DFT results

We ran vdW-DF-cx on SnGeI4 [P2/m] and found that its calculated band gap is 1.69 eV. When spinel MgCo2O4 is calculated with r²SCAN+U, the calculated band gap is 2.83 eV. When Au3Zn [Cmce] is calculated with r²SCAN+rVV10, the calculated band gap is 0.00 eV. When CdNiO2 [Fd-3m] is calculated with r²SCAN+U, the calculated band gap is 0.96 eV. When BaGa2Se4 [Cccm] is calculated with DD-RSH-CAM with spin-orbit coupling, the calculated band gap is 3.29 eV. We ran r²SCAN+rVV10 on WSeBr4 [Cm] and found that its calculated band gap is 0.66 eV. When In2GaAl5As8 [P-42m] is calculated with DFT-HSE06, the calculated band gap is 1.98 eV. We ran DFT-r2SCAN on Ca6P3N [R3] and found that its calculated band gap is 1.93 eV. We ran DFT-r2SCAN on CsNb2HO5 [C2] (no spin) and found that its calculated band gap is 2.69 eV. We ran DFT-HSE06 on AlI2Br [Cmc21] and found that its calculated band gap is 4.08 eV. We ran G0W0 with spin-orbit coupling on Rb2Te2 [Immm] and found that its calculated band gap is 2.43 eV. When CaBe2P2 [P-3m1] is calculated with DFT-r2SCAN, the calculated band gap is 1.02 eV. When TlGaCl4 [I41/a] is calculated with DFT-r2SCAN, the calculated band gap is 4.42 eV. We ran DFT-HSE06 on Ba2GeS3F2 [Pnma] and found that its calculated band gap is 3.79 eV. We ran DFT-HSE06 on Sn3O2F2 [P-421c] and found that its calculated band gap is 3.63 eV. When LiCo2Al4 [P4/mmm] is calculated with DFT-r2SCAN, the calculated band gap is 0.00 eV.